{"formula": "Rb4HI3", "sg": "Pm-3m, No. 221", "xc": "mTASK", "remark": "doubtful", "hole effective mass (harmonic mean over directions) [mₑ]": 7.895}
{"formula": "Rb2Ba2AsSb", "sg": "P4mm, No. 99", "xc": "TASK", "hole effective mass (harmonic mean over directions) [mₑ]": 1.606}
{"formula": "calcium cadmium oxide CaCdO2", "sg": "Pnma, No. 62", "xc": "SCAN+rVV10", "hole effective mass (harmonic mean over directions) [mₑ]": 1.420}
{"formula": "scandium indium nitride Sc5InN6", "sg": "Pmmm, No. 47", "xc": "GGA-PBEsol", "hole effective mass (harmonic mean over directions) [mₑ]": 0.408, "VRH shear modulus G [GPa]": 146.4, "E_Hill [GPa]": 355.4, "ν_VRH": 0.214, "polycrystalline P-wave velocity [km s⁻¹]": 8.839}
{"formula": "Ag2CdSiS4", "sg": "I-42m, No. 121", "xc": "GGA-PBEsol", "hole effective mass (harmonic mean over directions) [mₑ]": 0.877, "VRH shear modulus G [GPa]": 18.32, "E_Hill [GPa]": 50.48, "elastic modulus C11 [GPa]": 84.95, "elastic modulus C12 [GPa]": 61.91, "elastic modulus C13 [GPa]": 60.40}
{"formula": "Cs2NbOF5", "sg": "I4mm, No. 107", "xc": "HLE17", "remark": "doubtful", "hole effective mass (harmonic mean over directions) [mₑ]": 5.862}
{"formula": "InSbTeSSe", "sg": "Pm, No. 6", "xc": "r2SCAN+D3(BJ)", "hole effective mass (harmonic mean over directions) [mₑ]": 0.489, "frequency of the highest optical mode at Γ in the computed cell [cm-1]": 310.8}
{"formula": "ZnScTlSSe3", "sg": "P1", "xc": "mBJ", "hole effective mass (harmonic mean over directions) [mₑ]": 0.826}
{"formula": "cesium dititanate", "sg": "C2/m, No. 12", "xc": "r2SCAN+D3(BJ)", "remark": "doubtful", "hole effective mass (harmonic mean over directions) [mₑ]": 4.306}
{"formula": "Ca2In4S7O", "sg": "R3m, No. 160", "xc": "HSE06 hybrid DFT", "hole effective mass (harmonic mean over directions) [mₑ]": 0.833}
{"formula": "Zn5STe4", "sg": "I-4m2", "xc": "GGA-PBEsol", "hole effective mass (harmonic mean over directions) [mₑ]": 0.203, "VRH shear modulus G [GPa]": 25.29, "E_Hill [GPa]": 65.70, "elastic modulus C11 [GPa]": 95.23, "elastic modulus C12 [GPa]": 26.06}
{"formula": "Ba2PCl", "sg": "R-3m, No. 166", "xc": "DFT-LDA", "remark": "doubtful", "hole effective mass (harmonic mean over directions) [mₑ]": 1.056}
{"formula": "CsCdClBr2", "sg": "P2_1/m, No. 11", "xc": "r2SCAN+D3(BJ)-ATM", "remark": "doubtful", "hole effective mass (harmonic mean over directions) [mₑ]": 5.240}
{"formula": "ZnGePAs", "sg": "Cc, No. 9", "xc": "HSEsol+SOC", "hole effective mass (harmonic mean over directions) [mₑ]": 0.189, "VRH shear modulus G [GPa]": 50.28, "E_Hill [GPa]": 125.1, "frequency of the highest optical mode at Γ in the computed cell [cm-1]": 393.8, "ν_VRH": 0.244, "polycrystalline P-wave velocity [km s⁻¹]": 5.525}
{"formula": "Zn2GeTe4", "sg": "I-42m, No. 121", "xc": "r2SCAN meta-GGA", "hole effective mass (harmonic mean over directions) [mₑ]": 0.356}
{"formula": "cesium lithium aluminum chloride Cs2LiAlCl6", "sg": "Fm-3m, No. 225", "xc": "DFT-LDA", "remark": "doubtful", "hole effective mass (harmonic mean over directions) [mₑ]": 1.198}
{"formula": "SnBrI3", "sg": "P2_1, No. 4", "xc": "HSE06+D3(BJ)", "remark": "doubtful", "hole effective mass (harmonic mean over directions) [mₑ]": 1.123}
{"formula": "rubidium sodium scandium selenide RbNa2Sc3Se6", "sg": "Cm, No. 8", "xc": "r2SCAN meta-GGA", "remark": "doubtful", "hole effective mass (harmonic mean over directions) [mₑ]": 0.465}
{"formula": "K4Na3LiS2Se2", "sg": "Fmm2", "xc": "vdW-DF-cx", "hole effective mass (harmonic mean over directions) [mₑ]": 1.403, "ΔH_mix relative to K2Li2SSe (P4mm) and K2Na2SSe (P4mm) [meV atom⁻¹]": 11.61}
{"formula": "Ta2NbSe6H3", "sg": "Cm, No. 8", "xc": "TASK", "hole effective mass (harmonic mean over directions) [mₑ]": 0.822}
{"formula": "Li2CdSnS3Se", "sg": "Cm, No. 8", "xc": "WC", "remark": "doubtful", "hole effective mass (harmonic mean over directions) [mₑ]": 0.575}
{"formula": "Li4NCl", "sg": "R-3m, No. 166", "case": "+1% biaxial (0001) strain at constant perpendicular cell length", "xc": "GLLB-SC", "remark": "doubtful", "hole effective mass (harmonic mean over directions) [mₑ]": 1.134}
{"formula": "MgPbPAs", "sg": "I212121", "xc": "r2SCAN meta-GGA", "hole effective mass (harmonic mean over directions) [mₑ]": 0.143}
{"formula": "Li2AgSbS4", "sg": "I-42m, No. 121", "xc": "optPBE-vdW", "hole effective mass (harmonic mean over directions) [mₑ]": 2.051}